We ran DFT-HSE06 on BaC₂Pd (space group P4/nmm) and found that its computed band gap is 1.50 eV.

When FeMg₂O₄ (space group C2/c) is calculated with r2SCAN+U, the density is 3.79 g/cm³ and the energy above competing phases is 47 meV/atom.